First-principles data

compound & space group & case & functional & remark & result \\
\hline
single W adatom on Cu(100) with Ga in a quarter of its top layer & - & - & r2SCAN+rVV10 & this method missed its lab check on metal adatoms; functionals disagree on its spin; the added element's arrangement is assumed; one such structure, met by chance & E$_{ads}$ (free-atom reference) after it has entered or rearranged the surface -4.992 eV \\
H-terminated Ge(100)-(2×1) (one H per dimer atom) & - & etch step Br2(g) → Br (held as an anion, near the surface but with no covalent bond to it) + Br (on a further Ge and a further Ge), with the surface's Ge-Ge parted (the first reaction of Br2 near the Ge-Ge back bond of (*Ge)2GeBr2; once the site has reacted with 1 HBr), supercell cross-section 1.28 nm² & transition-state theory on rev-vdW-DF2//r2SCAN+rVV10 & r2SCAN+rVV10 missed its lab check on barriers; another bond may react more easily & log10 reaction rate (s⁻¹ per free site, from gas, 1 Torr, 250 °C) 4.0; log10 reaction rate (s⁻¹ per free site, from gas, 1 Torr, 600 °C) 3.3; log10 of the rate constant in s⁻¹ for reaction from the adsorbed state at 25 °C 7.7; log10 of the rate constant in s⁻¹ for reaction from the adsorbed state at 250 °C 9.6; log10 of the rate constant in s⁻¹ for reaction from the adsorbed state at 600 °C 10.6 \\
hydroxylated ($\bar{1}$11) surface of monoclinic ZrO$_2$ with 4.5 bridging OH groups per nm² & - & adsorbed product of the step O-H* + (O)2Zr(C5H5)(NMe2)* → (O)3Zr(C5H5)* + HNMe2 (earlier: ZrCp(NMe2)3 binds at O-H and loses NMe2 as HNMe2, then the grafted group loses NMe2 as HNMe2 to another O-H), areal coverage of 0.75 per square nanometer & r2SCAN on r2SCAN+rVV10 geometries & the product may have lower forms & adsorbate-induced vacuum level shift relative to the adsorbate-free surface 0.00 eV \\
N-vacancy center plus extra O in the near-interface region of the Si$_2$N$_2$O/Si(001) structure & - & at a depth of 0.2 Å in the Si from interface 1 & r²SCAN & one site in one model; the defect moves or rebonds away from this site; not checked against measurements & energy released on binding a free O atom, with the defect in charge state +1 both before and after 8.07 eV; O binding energy with respect to the isolated atom, Fermi energy at the valence-band edge of Si (positive if binding is favourable) 8.07 eV \\
non-crystalline In-Zn oxide of metal composition In:Zn = 1:1 & - & In atom (bonded to 5 O; 2.57 Å from the defect) at interstitial H (charge +1; as a hydroxyl; nearest metals In at 2.6 Å, In at 2.7 Å, In at 2.8 Å, Zn at 3.0 Å and In at 3.1 Å) & HSE06 on r2SCAN geometries & such values missed their lab check, which had only other elements; a learned potential made the glass & ¹¹⁵In quadrupolar coupling constant C_Q 325 MHz \\
zircon (ZrSiO$_4$) & - & (V$_\text{O}$–Al$_\text{Si}$) defect complex, lowest-energy structure taken separately for each charge & HSE06 & the supercell may bias an open shell's anisotropy; not checked against measurements & hydrostatic strain-induced shift in formation energy for charge state q = 0 at ΔV/V = -1.5% 30 meV; hydrostatic strain-induced shift in formation energy for charge state q = 0 at ΔV/V = +1.5% -41 meV; formation enthalpy change of the defect in charge state 0 with -2% equibiaxial strain in the (001) plane -38 meV; formation enthalpy change of the defect in charge state 0 with +2% equibiaxial strain in the (001) plane -10 meV; change in defect formation energy at -1% strain under uniaxial stress along [100] for charge state 0, most favorable orientation -11 meV; change in defect formation energy at +1% strain under uniaxial stress along [100] for charge state 0, most favorable orientation -11 meV \\
monoclinic hafnium(IV) oxide & - & (Zr$_\text{Hf}$–Mg$_\text{Hf}$) defect complex, charge -1, spin 1/2, about C1 symmetry, nucleus: O with 3 Hf at 2.03 to 2.16 Å, 2.82 Å from the atom with the most spin & r2SCAN on HSE06 geometries & this charge is never the stable one & electric quadrupole interaction constant eQV_zz/h of O-17 -1.10 MHz; atomic spin population (Voronoi partitioning) 0.049 electrons \\
MoH2Cp2* → MoH2(Cp)* + (Cp)* on Mo(321) precovered with 10.8 H per nm² & - & cell cross-section 1.67 nm^2 & RPBE//rev-vdW-DF2 & the top lies below the separated reactants or products & energy of the activated complex relative to the reactant in the gas phase -0.33 eV; transition-state destabilisation relative to the clean surface, both energies referenced to the gas (positive = less stable) 1.91 eV \\
near-interface C_O plus H in an a-HfO$_2$/a-InGaZnO$_4$ stack & - & at a depth of 0.9 Å in amorphous InGaZnO$_4$ from interface 1 & TASK & one site in one model; a metastable level in HSE06; includes a wider rearrangement of the stack; an unsure charge correction; the same calculation in HSE06 missed its lab check & (+4/+3) charge transition level above the VBM of amorphous InGaZnO$_4$ 1.45 eV \\
pristine titanium (0001) substrate & - & surface Ti atom (bonded to 12 Ti, and to Hf of the adsorbate; 0.6 Å below the adsorbate-free surface's top heavy atom) beside reacted HfCl4 (split into Cl2Hf (on Ti) and 2 × Cl (on Ti)), areal coverage of 0.84 per square nanometer & PBEsol ΔSCF on r2SCAN+rVV10 geometries & its lab check passed, but had no case like this; other products may be lower & E$_B$(Ti 2p3/2) (E$_F$ = 0, calibrated to one experimental line) 453.01 eV; Ti 2p3/2 BE shift from the substrate signal -0.72 eV \\
Mo substituted for one Ta atom 3.3 Å beneath the N-terminated (10$\bar{1}$1) surface of ε-TaN & - & - & BEEF-vdW on rescaled rev-vdW-DF2 geometries & the same calculation in rev-vdW-DF2 missed its lab check on pure metals & ΔE$_{sub}$ (Mo from Mo(s), Ta to Ta(s)) 1.23 eV \\
AuAl$_2$ (gold dialuminide) & Fm$\bar{3}$m, #225 & Ta$_\text{Al}$ defect, chemical potentials bounded by the elemental phases or spontaneous vacancy formation, competing compounds not considered & PBEsol on r2SCAN geometries & not checked against measurements & defect formation energy of dissolved Ta, Au-rich chemical potentials, bulk Ta reference 1.31 eV; defect formation energy of dissolved Ta, Al-rich chemical potentials, bulk Ta reference 1.99 eV \\